We ran r2SCAN on Sc2CoIr (space group P4/mmm) and found that its volume scaling exponent of the magnetic moment is 1.48 and its incompressibility K is 140 GPa.
When GdPtP (space group P-6m2) is calculated with r2SCAN, the Gd spin moment magnitude (with SOC) is 7.06 Bohr magnetons and the total spin moment M_spin with spin–orbit coupling (SOC) is 7.20 μB per formula unit.
When HfMoCr (space group Imma) is calculated with r2SCAN, the N(E_F) including spin-orbit coupling is 0.56 per eV per atom.
We ran r2SCAN on Y2NiSi (space group P21/m) and found that its unscreened plasma energy of the conduction electrons is 2.07 eV, its minimum unscreened plasma energy over polarizations is 1.06 eV, its energy of the lowest-lying plasmon is 14.35 eV, its total solar absorptance of an opaque surface is 47 %, its daylight transmission at 10 nm thickness is 29 % and its width of the energy range where the principal components of Re ε differ in sign is 0.00 eV.
When SrLa2Pt (space group R3m) is calculated with r2SCAN, the N(E_F) including spin-orbit coupling is 1.02 per eV per atom.
When Y3P2Se (space group Immm) is calculated with r2SCAN, the Y 4d contribution to N(E_F) in states per eV per Y atom is 0.41, the P 3p contribution to N(E_F) in states per eV per P atom is 0.069 and the Se 4p contribution to N(E_F) in states per eV per Se atom is 0.058.
When RhPt3Ge4 (space group Pm) is calculated with r2SCAN, the minimum platinum–germanium bond distance d_min is 2.45 Å and the minimum rhodium–germanium bond distance d_min is 2.45 Å.
When LaAu2Ge (space group P63/mmc) is calculated with r2SCAN, the number of 5d electrons per lanthanum atom in filled states is 2.1, the centre of gravity of the occupied La 5d states with respect to the Fermi energy is -2.78 eV, the number of 4f electrons per lanthanum atom in filled states is 0.2, the centre of gravity of the occupied La 4f states with respect to the Fermi energy is -2.45 eV, the number of 5d electrons per gold atom in filled states is 9.6 and the centre of gravity of the occupied Au 5d states with respect to the Fermi energy is -4.67 eV.
We ran r2SCAN+U on Ba3Mn2TaO9 (space group C2/m) and found that its Mn spin moment magnitude (with SOC) is 3.09 Bohr magnetons.
We ran r2SCAN on Tm-124 (Ba2TmCu4O8) and found that its minimum copper–oxygen bond distance d_min is 1.82 Å, its minimum thulium–oxygen bond distance d_min is 2.36 Å and its minimum barium–oxygen bond distance d_min is 2.73 Å.
We ran r2SCAN on BaCu4Si2 (space group I4/mcm) and found that its ε″ (interband, 0.5 eV) is 34, its ε″ (interband, 0.75 eV) is 22, its ε″ (interband, 1 eV) is 14, its ε″ (interband, 1.25 eV) is 11, its ε″ (interband, 1.5 eV) is 8.8 and its ε″ (interband, 2 eV) is 9.0.
We ran r2SCAN+rVV10 on BaAu4Bi4 (space group P42/nmc) and found that its magnitude of the Bi quadrupole coupling constant is 361 MHz and its position of the highest-frequency peak in the bismuth NQR spectrum is 59.4 MHz.
We ran r2SCAN+U on CoO (space group R-3m) and found that its Pugh's ratio B/G is 2.43, its compressional wave velocity is 6.83 km s⁻¹, its transverse wave speed c_T is 3.52 km s⁻¹, its average sound velocity is 3.94 km s⁻¹, its T_D is 550 K and its κ_ph,min is 1.7 W/m-K. As measured, CoO (NaCl structure, Fm-3m) has a Debye temperature of 514 K (from elastic constants, from measured elastic constants). As measured, CoO (rock salt, Fm-3m) has a longitudinal speed of sound of 6.595 km/s (single crystal, 303 K, Hill average from single-crystal constants, ultrasonic pulse) and a transverse speed of sound of 3.297 km/s (single crystal, 295 K, Hill average from single-crystal constants, ultrasonic pulse).
We ran r2SCAN+rVV10 on Ba3CaSe4 (space group Cmmm) and found that its electron band mass is 0.46 m0.
When Ag5Ga (space group C2/m) is calculated with r2SCAN, the modulus of elasticity in shear is 20.7 GPa, the Young's modulus E is 58.0 GPa, the Poisson's coefficient ν is 0.40, the density is 9.88 g/cc, the incompressibility K is 99.9 GPa and the Ranganathan–Ostoja-Starzewski anisotropy index is 4.1.
When SrPtF6 (space group R-3) is calculated with r2SCAN, the ab-plane effective electron mass is 4.8 m0 and the effective electron mass in the c direction is 5.2 m0.